- wurtzite zinc(II) oxide, (Cu$_{Zn}$ + V$_{O}$) complex, charge 0, spin 1/2, about Cs symmetry, nucleus: Zn with 3 O at 2.01 Å, 3.03 Å from the atom with the most spin, mean of 2 alike: hybrid DFT (HSE06) (remark: this charge is never the stable one; the isotropic part lacks core polarization) smallest-magnitude principal value of the ⁶⁷Zn hyperfine tensor -3.15 MHz, intermediate-magnitude principal value of the ⁶⁷Zn hyperfine tensor -3.48 MHz, ⁶⁷Zn HFC tensor eigenvalue of greatest magnitude -3.73 MHz